Simulation summary

Task: estimate the DFT (PBEsol) result for Nb₃Al₅ (space group Pmmm, orthorhombic).
Answer: theoretical energy gap 0.0 eV

Task: estimate the r2SCAN meta-GGA result for Ta₅V (space group Cmmm, orthorhombic) ((010)-plane biaxial strain: +1.5%).
Answer: theoretical energy gap 0.0 eV

Task: estimate the HSE06 hybrid DFT result for InGa₃AlN₅ (space group R3m, rhombohedral) ((0001)-plane biaxial strain: +0.8%).
Answer: theoretical energy gap 2.0 eV

Task: estimate the DFT (PBEsol) result for Cs2Cu2SSe (space group Amm2).
Answer: theoretical energy gap 1.5 eV

Q: What does N12-SX give for RbK₂LaBr₆ (space group R3, rhombohedral) ((0001)-plane biaxial strain: +1%)?
A: The theoretical energy gap is 5.8 eV.

Q: What does HISS give for Sb6GaP4As3 (space group R3m) (on the lattice of In6GaP4As3)?
A: The theoretical energy gap is 0.0 eV.

Q: What does DFT (PBEsol) give for NiAs-type MgSe ((0001)-plane biaxial strain: +1%)?
A: The theoretical energy gap is 2.3 eV.
Experiment gives unstrained MgSe (zinc blende, F-43m) a band gap of 4.05 eV (300 K).

Task: estimate the HSE06 hybrid DFT result for Rb₃YI₆ (space group R3̄, rhombohedral).
Answer: theoretical energy gap 4.6 eV

Task: estimate the HSE06 hybrid DFT result for FeCd₂ (space group Cmcm, orthorhombic).
Answer: theoretical energy gap 0.0 eV

Task: estimate the WC result for Mg₂CdZnTe₄ (space group P4̄m2, tetragonal) (biaxially strained by +3% in the (110) plane, cell otherwise fixed).
Answer: theoretical energy gap 1.3 eV

Task: estimate the TM result for MgZrIrAl (space group F4̄3m, cubic) (fixed MgZrIrIn cell).
Answer: theoretical energy gap 0.9 eV

Q: What does HSE06 hybrid DFT give for chalcopyrite CuGaSe₂?
A: The theoretical energy gap is 1.4 eV.
When CuGaSe2 (I-42d) is measured, the band gap is 1.68 eV (bulk).